With r2SCAN, we obtain for cubic InP (indium phosphide) (F-43m) ((111)[11-2] shear test under a steady hydrostatic tensile preload of 2 GPa, otherwise free to deform, stress and strain zeroed after preloading) a true shear stress (at 21% shear strain) of 3.89 GPa, a true shear stress (at 24.5% shear strain) of 4.24 GPa, a true shear stress (at 28% shear strain) of 4.54 GPa, a true shear stress (at 31.5% shear strain) of 4.80 GPa, a true shear stress (at 35% shear strain) of 5.01 GPa and a true shear stress (at 38.5% shear strain) of 5.15 GPa.
With PBEsol, we obtain for cubic MgO (magnesium oxide) (Fm-3m) (sheared along [1-10] on (110), cell otherwise free to relax) (remark: past the first instability in r2SCAN) a true shear stress (at 17.5% shear strain) of 13.5 GPa, a true shear stress (at 21% shear strain) of 14.5 GPa, a true shear stress (at 24.5% shear strain) of 14.9 GPa, a true shear stress (at 28% shear strain) of 15.0 GPa and a true shear stress (at 31.5% shear strain) of 14.6 GPa.
With PBEsol, we obtain for cubic TaN (tantalum nitride) (Fm-3m) (sheared along [110] on (001), cell otherwise free to relax) (remark: in r2SCAN the structure is unstable, or nearly so, even before it's strained) a true shear stress (at 1.4% shear strain) of 0.79 GPa, a true shear stress (at 3.5% shear strain) of 2.07 GPa, a true shear stress (at 7% shear strain) of 4.74 GPa, a true shear stress (at 10.5% shear strain) of 6.99 GPa, a true shear stress (at 14% shear strain) of 8.99 GPa and a true shear stress (at 15.8% shear strain) of 9.59 GPa.
With r2SCAN, we obtain for tetragonal WSi2 (tungsten silicide) (I4/mmm) (C11b, [100](010) shear, all other σij = 0) a true shear stress (at 1.4% shear strain) of 3.06 GPa, a true shear stress (at 3.5% shear strain) of 7.58 GPa, a true shear stress (at 7% shear strain) of 14.8 GPa, a true shear stress (at 10.5% shear strain) of 21.4 GPa and a true shear stress (at 14% shear strain) of 27.1 GPa.
Calculations on an ordered alloy formed by replacing 1 out of every 16 Si atoms with Bi in Si (Fd-3m) (charge-neutral Si15Bi cell with F-43m symmetry, sheared on the (111) plane in the [11-2] direction, remaining stresses relaxed to zero) with PBEsol yield a true shear stress (at 1.4% shear strain) of 0.46 GPa, a true shear stress (at 3.5% shear strain) of 1.06 GPa, a true shear stress (at 7% shear strain) of 1.84 GPa, a true shear stress (at 10.5% shear strain) of 2.46 GPa, a true shear stress (at 14% shear strain) of 3.28 GPa and a true shear stress (at 17.5% shear strain) of 4.09 GPa.
Calculations on hexagonal AlN (aluminum nitride) (P63mc) (wurtzite, (0001)[1-100] shear at a fixed hydrostatic pressure of 8 GPa, other stress components relaxed, stress and strain relative to the hydrostatic state) with r2SCAN yield a true shear stress (at 21% shear strain) of 19.6 GPa, a true shear stress (at 24.5% shear strain) of 20.7 GPa, a true shear stress (at 28% shear strain) of 20.9 GPa and a true shear stress (at 31.5% shear strain) of 20.2 GPa.
Calculations on Al3Sc (Pm-3m) (L12 structure, in shear on (111) along [1-10], other stresses relaxed) with RPBE yield a true shear stress (at 20% shear strain) of 6.82 GPa, a true shear stress (at 21% shear strain) of 6.82 GPa, a true shear stress (at 22.8% shear strain) of 6.58 GPa and a true shear stress (at 24.5% shear strain) of 5.69 GPa.
Calculations on NiSi (Pnma) (MnP-type structure, axes b < a < c, in shear on (010) along [001], other stresses relaxed) with RPBE (remark: not well converged with the k-mesh, so an early peak may not be real) yield a true shear stress (at 13% shear strain) of 8.37 GPa, a true shear stress (at 14% shear strain) of 8.05 GPa and a true shear stress (at 17.5% shear strain) of 6.38 GPa.
With RPBE, we obtain for cubic W (Im-3m) (sheared along [1-11] on (110), cell otherwise free to relax) a true shear stress (at 1.4% shear strain) of 2.14 GPa, a true shear stress (at 3.5% shear strain) of 5.22 GPa, a true shear stress (at 7% shear strain) of 9.89 GPa, a true shear stress (at 10.5% shear strain) of 13.6 GPa, a true shear stress (at 14% shear strain) of 16.2 GPa and a true shear stress (at 17.5% shear strain) of 16.9 GPa.
With PBEsol, we obtain for an ordered alloy formed by replacing 1 out of every 4 As atoms with P in GaAs (gallium arsenide) (F-43m) (charge-neutral Ga4As3P cell with P-43m symmetry, sheared on the (111) plane in the [11-2] direction, remaining stresses relaxed to zero) a true shear stress (at 1.4% shear strain) of 0.51 GPa, a true shear stress (at 3.5% shear strain) of 1.23 GPa, a true shear stress (at 7% shear strain) of 2.32 GPa, a true shear stress (at 10.5% shear strain) of 3.25 GPa, a true shear stress (at 14% shear strain) of 4.02 GPa and a true shear stress (at 17.5% shear strain) of 4.62 GPa.
Calculations on cubic Ru-Al compound RuAl (Pm-3m) (sheared along [1-10] on (110), cell otherwise free to relax) with RPBE yield a true shear stress (at 1.4% shear strain) of 1.10 GPa, a true shear stress (at 3.5% shear strain) of 2.77 GPa, a true shear stress (at 7% shear strain) of 5.57 GPa, a true shear stress (at 10.5% shear strain) of 8.41 GPa, a true shear stress (at 14% shear strain) of 11.2 GPa and a true shear stress (at 17.5% shear strain) of 13.7 GPa.
Calculations on SrTiO3 (Pm-3m) (cubic perovskite structure, in shear on (001) along [110], other stresses relaxed) with RPBE (remark: in r2SCAN the structure is unstable, or nearly so, even before it's strained) yield a true shear stress (at 1.4% shear strain) of 1.48 GPa, a true shear stress (at 3.5% shear strain) of 3.71 GPa, a true shear stress (at 7% shear strain) of 7.43 GPa, a true shear stress (at 10.5% shear strain) of 11.1 GPa, a true shear stress (at 14% shear strain) of 14.8 GPa and a true shear stress (at 17.5% shear strain) of 18.4 GPa.